DFT results

## tetragonal Ir$_{4}$SiGe$_{3}$ in No. 107
MACE-MPA-0 (machine-learned potential) results
E$_{form}$: -0.2 eV atom⁻¹

## orthorhombic GeSiO$_{4}$ in No. 46, at 3 GPa
DFT-r2SCAN results
unit-cell edge length a: 5.451 angstrom
length of lattice vector b: 9.171 angstrom
cell parameter along the c axis: 7.513 angstrom
density ρ: 2.913 g/cm3
mean nearest-neighbour distance: 1.643 angstrom

## orthorhombic Sn$_{3}$SiO$_{8}$ in No. 71
revPBE results
aggregate shear-wave velocity V$_{S}$: 3.552 km/s
Θ$_{D}$ (elastic): 517.7 K

## TiSeTe, free-standing 2D crystal
DFT-r2SCAN results
average DOS within approximately ±0.2 eV of the Fermi level: 0.382 states/eV per atom

## trigonal Hg$_{2}$PBr in No. 156
DFT-PBE results
E$_{form}$: 0.0 eV atom⁻¹

## monoclinic GaAl$_{2}$N$_{2}$P in No. 4
DFT-PBE results
V/N: 14 Å3/atom

## hexagonal CrNbS$_{4}$ in No. 187, at 6 GPa
rVV10 results
remark: doubtful
change in cell volume: -8.904 %

## monoclinic Ga$_{2}$Al$_{2}$GeO$_{8}$ in No. 12, +0.5% uniaxial strain along [010]
HSE06@PBE results
calculated E$_{g}$^dir: 4.895 eV